Calculations on a (1 0 0)-oriented germanium surface (No. 96) (11.9 Å thick hydrogen-passivated film) with PET-OMat-S (machine-learned potential) yield a surface energy relative to the bulk and H2 molecules of 0.324 J/m². With r²SCAN, we obtain for a (1 0 1)-oriented SnGe2 surface (No. 141) (8.2 Å thick hydrogen-passivated film) a surface energy relative to the bulk and H2 molecules of 0.362 J/m². With WC, we obtain for a (1 0 0)-oriented elemental silicon surface (No. 11) (14.2 Å thick hydrogen-passivated film) (remark: doubtful: it includes the strain energy of another functional's geometry) a surface energy relative to the bulk and H2 molecules of 0.071 J/m². Calculations on the (100) surface of SnGe4C (I-4m2) (3.8 Å film, hydrogen-capped) with PET-OMAD-S (machine-learned potential) yield a surface energy relative to the bulk and H2 molecules of -0.010 J/m². With vdW-DF, we obtain for a (1 0 0)-oriented ordered Ge0.8Si0.2 surface (No. 12) (11.5 Å thick hydrogen-passivated film) (remark: doubtful: it includes the strain energy of another functional's geometry) a surface energy relative to the bulk and H2 molecules of 0.451 J/m². Calculations on a (1 0 0)-oriented Ge3Si2C surface (No. 119) (7.4 Å thick hydrogen-passivated film) with MACE-MPA-0 (machine-learned potential) yield a surface energy relative to the bulk and H2 molecules of -0.234 J/m². With GGA-PBEsol, we obtain for a (3 1 1)-oriented alpha-elemental tin surface (No. 227) (5.9 Å thick hydrogen-passivated film) a surface energy relative to the bulk and H2 molecules of 0.560 J/m². Calculations on a (1 0 0)-oriented Sn3Ge4 surface (No. 12) (14.1 Å thick hydrogen-passivated film) with HSE (remark: doubtful: it includes the strain energy of another functional's geometry) yield a surface energy relative to the bulk and H2 molecules of 0.371 J/m². With TM, we obtain for a (1 0 0)-oriented ordered Ge0.4Si0.6 surface (No. 15) (8.7 Å thick hydrogen-passivated film) (remark: doubtful: it includes the strain energy of another functional's geometry) a surface energy relative to the bulk and H2 molecules of 0.331 J/m². Calculations on a (1 1 0)-oriented ordered Sn0.2Ge0.4Si0.4 surface (No. 12) (8.0 Å thick hydrogen-passivated film) with N12 (remark: doubtful: it includes the strain energy of another functional's geometry) yield a surface energy relative to the bulk and H2 molecules of 0.391 J/m². Calculations on a (0 1 0)-oriented Si3Ge2Sn surface (No. 8) (8.0 Å thick hydrogen-passivated film) with GGA-PBEsol yield a surface energy relative to the bulk and H2 molecules of 0.236 J/m². With GGA-PBEsol, we obtain for the (001) surface of GeSi4 (I41/amd) (13.7 Å film, hydrogen-capped) a surface energy relative to the bulk and H2 molecules of 0.459 J/m². Calculations on a (10-10)-oriented ordered Sn0.5Ge0.5 surface (No. 186) (3.7 Å thick hydrogen-passivated film) with r²SCAN yield a surface energy relative to the bulk and H2 molecules of 0.345 J/m². With GGA-PBEsol, we obtain for a (10-10)-oriented ordered Si0.5Sn0.5 surface (No. 164) (11.0 Å thick hydrogen-passivated film) a surface energy relative to the bulk and H2 molecules of 0.283 J/m². With MACE-MPA-0 (machine-learned potential), we obtain for the (110) surface of SnGe5 (Cmc21) (12.3 Å film, hydrogen-capped) a surface energy relative to the bulk and H2 molecules of 0.358 J/m². Calculations on a (0 1 0)-oriented Ge5Si surface (No. 11) (8.0 Å thick hydrogen-passivated film) with MACE-MPA-0 (machine-learned potential) yield a surface energy relative to the bulk and H2 molecules of 0.283 J/m². Calculations on a (1 0 0)-oriented SnGe4Si surface (No. 119) (8.2 Å thick hydrogen-passivated film) with LAK (remark: doubtful: it includes the strain energy of another functional's geometry) yield a surface energy relative to the bulk and H2 molecules of 0.221 J/m². With GGA-PBEsol, we obtain for a (1 1 0)-oriented ordered Sn0.25Ge0.75 surface (No. 25) (10.6 Å thick hydrogen-passivated film) a surface energy relative to the bulk and H2 molecules of 0.433 J/m². With GGA-PBEsol, we obtain for a (1 1 0)-oriented SnSi2Ge3 surface (No. 12) (7.9 Å thick hydrogen-passivated film) a surface energy relative to the bulk and H2 molecules of 0.249 J/m². Calculations on a (1 0 0)-oriented Sn2SiGe3 surface (No. 119) (6.3 Å thick hydrogen-passivated film) with r²SCAN yield a surface energy relative to the bulk and H2 molecules of 0.327 J/m². With r2SCAN+rVV10, we obtain for the (001) surface of Sn2Si5 (C2/m) (9.2 Å film, hydrogen-capped) a surface energy relative to the bulk and H2 molecules of 0.494 J/m². With GGA-PBEsol, we obtain for a (0 0 1)-oriented GeSi5 surface (No. 13) (12.3 Å thick hydrogen-passivated film) (remark: doubtful: the cells may differ in a second way, such as a distortion that only some of them made, so their differences needn't come from the stated change) a surface energy relative to the bulk and H2 molecules of 0.301 J/m². With GGA-PBEsol, we obtain for a (0 1 0)-oriented ordered Si0.5Ge0.25Sn0.25 surface (No. 42) (14.5 Å thick hydrogen-passivated film) a surface energy relative to the bulk and H2 molecules of 0.291 J/m². With PET-OMat-S (machine-learned potential), we obtain for a (1 0 0)-oriented SnGeSi4 surface (No. 119) (8.0 Å thick hydrogen-passivated film) a surface energy relative to the bulk and H2 molecules of 0.118 J/m². With r²SCAN, we obtain for a (0 1 0)-oriented ordered Sn0.5Ge0.25Si0.25 surface (No. 6) (10.6 Å thick hydrogen-passivated film) a surface energy relative to the bulk and H2 molecules of 0.269 J/m². Calculations on the (010) surface of SnSiGe2 (Pmc21) (14.2 Å film, hydrogen-capped) with LAK (remark: doubtful: it includes the strain energy of another functional's geometry) yield a surface energy relative to the bulk and H2 molecules of 0.322 J/m². Calculations on the (100) surface of Sn3Ge2Si (I-4m2) (8.6 Å film, hydrogen-capped) with SCAN+rVV10 (remark: doubtful: it includes the strain energy of another functional's geometry) yield a surface energy relative to the bulk and H2 molecules of 0.486 J/m². Calculations on a (0 1 0)-oriented Sn3GeSi2 surface (No. 8) (4.2 Å thick hydrogen-passivated film) with r²SCAN yield a surface energy relative to the bulk and H2 molecules of 0.290 J/m². Calculations on a (0 0 1)-oriented ordered Ge0.25Si0.75 surface (No. 59) (10.9 Å thick hydrogen-passivated film) with r²SCAN (remark: doubtful: the cell's symmetry or starting geometry may have kept it from a lower structure) yield a surface energy relative to the bulk and H2 molecules of 0.612 J/m². With PET-MAD-S 1.6 (machine-learned potential), we obtain for a (1 0 0)-oriented Ge2Si surface (No. 10) (10.3 Å thick hydrogen-passivated film) a surface energy relative to the bulk and H2 molecules of 0.500 J/m².